1. E-Mg3Cr2Al18: DFT (r2SCAN) J_s 0.090 T, spin polarization P at the Fermi energy 1 %
2. CsCeSnSe3 in #11: r2SCAN+rVV10 J_s 0.054 T